DFT results

Q: What does GGA-PBEsol give for TaHf2AlB8 (P6/mmm)?
A: The minimum optical phonon frequency ω_min at the Γ point (imaginary modes negative) is 84.44 1/cm, the basal-plane ρ_e-ph at room temperature is 11.56 μΩ cm, the phonon resistivity ρ_ph parallel to c at room temperature is 17.74 μΩ cm, the electron-phonon coupling constant λ is 0.322 and the electronic mean free path ℓ at room temperature is 13.56 nm.

Task: estimate the r²SCAN result for BSi2As (I-42d) (+1.5% biaxial strain in the (001) plane, other dimensions held).
Answer: minimum optical phonon frequency ω_min at the Γ point (imaginary modes negative) 159.0 1/cm

In experiments on unstrained RbBe2F5 (phase not stated), the refractive index is 1.332 (mean index).
Task: estimate the r²SCAN result for RbBe2F5 (C2, #5) (+3% shear, axes [010] and [100]).
Answer: minimum optical phonon frequency ω_min at the Γ point (imaginary modes negative) 57.02 1/cm, average high-frequency dielectric constant 1.841 and n_∞ (orientational average) 1.357

Q: What does PET-OMAD-S (machine-learned potential) give for ordered Hg0.5Zn0.5S0.5Se0.5 (R3m, #160) ((0001) in-plane biaxial strain of -1%)?
A: The minimum optical phonon frequency ω_min at the Γ point (imaginary modes negative) is 21.55 1/cm.

Q: What does GGA-PBEsol give for GeSi10C (P3m1, #156)?
A: The minimum optical phonon frequency ω_min at the Γ point (imaginary modes negative) is 64.14 1/cm.

Q: What does r²SCAN give for ordered Sn0.1Si0.3Ge0.6 (Cm, #8)?
A: The minimum optical phonon frequency ω_min at the Γ point (imaginary modes negative) is 70.15 1/cm.

Q: What does r²SCAN give for BaSiF6 (R-3m, #166) (under uniaxial strain of +3% in the [0001] direction)?
A: The minimum optical phonon frequency ω_min at the Γ point (imaginary modes negative) is -29.11 1/cm.

Task: estimate the r²SCAN+D3(BJ) result for WHfMo2S8 (P-6m2, #187) (cell parameters taken from WTiMo2S8).
Answer: minimum optical phonon frequency ω_min at the Γ point (imaginary modes negative) 17.41 1/cm

Task: estimate the rVV10 result for Hf2ZrSSe5 (P3m1, #156).
Answer: minimum optical phonon frequency ω_min at the Γ point (imaginary modes negative) 18.92 1/cm

Task: estimate the r²SCAN+rVV10 result for Sn2S3 (P-3m1, #164) (cell parameters taken from Sn2Se3).
Answer: minimum optical phonon frequency ω_min at the Γ point (imaginary modes negative) 48.55 1/cm

Q: What does GGA-PBEsol give for quaternary Heusler MnCoNiSn (F-43m) (+1% biaxial strain in the (001) plane)?
A: The minimum optical phonon frequency ω_min at the Γ point (imaginary modes negative) is 177.5 1/cm.

Task: estimate the GGA-PBEsol result for NiAlSb (F-43m).
Answer: minimum optical phonon frequency ω_min at the Γ point (imaginary modes negative) 204.0 1/cm

Task: estimate the MACE-MPA-0 (machine-learned potential) result for HgCdSTe (R3m).
Answer: minimum optical phonon frequency ω_min at the Γ point (imaginary modes negative) 21.06 1/cm

Q: What does GGA-PBEsol give for ordered In0.5Al0.5N (P3m1, #156) (at 6 GPa)?
A: The minimum optical phonon frequency ω_min at the Γ point (imaginary modes negative) is 137.2 1/cm, the lattice thermal conductivity at room temperature, averaged over x, y and z is 102.3 W/mK, the basal-plane (⊥ c) lattice thermal conductivity at room temperature is 113.5 W/mK and the directionally averaged lattice thermal conductivity at room temperature without isotope scattering is 103.5 W/mK.

Q: What does GGA-PBEsol give for ordered LiNbSe1.5S0.5 (P3m1, #156) (under uniaxial strain of +3% in the [11-20] direction, other dimensions fixed)?
A: The minimum optical phonon frequency ω_min at the Γ point (imaginary modes negative) is 45.76 1/cm.

Task: estimate the PET-OMat-S (machine-learned potential) result for CaScB4 (P6/mmm, #191).
Answer: minimum optical phonon frequency ω_min at the Γ point (imaginary modes negative) 197.0 1/cm

Task: estimate the GGA-PBEsol result for Au2Al2SeS3 (C2).
Answer: minimum optical phonon frequency ω_min at the Γ point (imaginary modes negative) 32.23 1/cm

Q: What does GGA-PBEsol give for ordered Cd0.5Zn0.5Se0.25Te0.75 (P-4m2, #115)?
A: The minimum optical phonon frequency ω_min at the Γ point (imaginary modes negative) is 27.45 1/cm.

Task: estimate the GGA-PBEsol result for Sr4O3 (P-43m, #215).
Answer: minimum optical phonon frequency ω_min at the Γ point (imaginary modes negative) 104.9 1/cm, lattice thermal conductivity at room temperature, averaged over x, y and z 9.495 W/mK and directionally averaged lattice thermal conductivity at room temperature without isotope scattering 9.555 W/mK

Task: estimate the r²SCAN result for VPd (Pmma, #51) (under uniaxial strain of -0.75% in the [100] direction).
Answer: minimum optical phonon frequency ω_min at the Γ point (imaginary modes negative) 55.44 1/cm

Task: estimate the GGA-PBEsol result for Mg3Zn4O7 (R3m, #160) ((0001) in-plane biaxial strain of +2%).
Answer: minimum optical phonon frequency ω_min at the Γ point (imaginary modes negative) 48.19 1/cm

Task: estimate the SevenNet-0 (machine-learned potential) result for BaLaZnNbO6 (P1).
Answer: minimum optical phonon frequency ω_min at the Γ point (imaginary modes negative) 100.5 1/cm

Task: estimate the HSE06+D3(BJ) result for RuNO2F6 (Cmmm, #65).
Answer: minimum optical phonon frequency ω_min at the Γ point (imaginary modes negative) 19.21 1/cm

Task: estimate the HSE result for MnPd2Cu (Fm-3m, #225).
Answer: minimum optical phonon frequency ω_min at the Γ point (imaginary modes negative) 146.0 1/cm

Task: estimate the GGA-PBEsol result for PbScO2F (P21/m, #11).
Answer: minimum optical phonon frequency ω_min at the Γ point (imaginary modes negative) 66.79 1/cm, average high-frequency dielectric constant 4.696 and n_∞ (orientational average) 2.167

Q: What does MACE-MPA-0 (machine-learned potential) give for Ti5Pd (Cmmm, #65)?
A: The minimum optical phonon frequency ω_min at the Γ point (imaginary modes negative) is 61.71 1/cm.

Q: What does r²SCAN give for NbMo2SiC4 (P3m1, #156)?
A: The minimum optical phonon frequency ω_min at the Γ point (imaginary modes negative) is 108.5 1/cm.

Q: What does PET-MAD-S 1.6 (machine-learned potential) give for ScAuAg (I4mm, #107) (under uniaxial strain of +2% in the [110] direction, other dimensions fixed)?
A: The minimum optical phonon frequency ω_min at the Γ point (imaginary modes negative) is 94.81 1/cm.

Task: estimate the r²SCAN result for Ba6Se3TeS2 (C2/m, #12) (under biaxial strain of -3% in the (001) plane, other dimensions fixed).
Answer: minimum optical phonon frequency ω_min at the Γ point (imaginary modes negative) 48.26 1/cm, average high-frequency dielectric constant 4.923 and n_∞ (orientational average) 2.219

Q: What does rVV10 give for TiS3 (Cmcm, #63) ((010) in-plane biaxial strain of -1.5%)?
A: The minimum optical phonon frequency ω_min at the Γ point (imaginary modes negative) is 41.40 1/cm.

Q: What does PET-MAD-S 1.6 (machine-learned potential) give for Ga5N2PSbAs (Cm, #8)?
A: The minimum optical phonon frequency ω_min at the Γ point (imaginary modes negative) is 64.48 1/cm.

Task: estimate the GGA-PBEsol result for MoPt5 (Cmmm, #65).
Answer: minimum optical phonon frequency ω_min at the Γ point (imaginary modes negative) 95.99 1/cm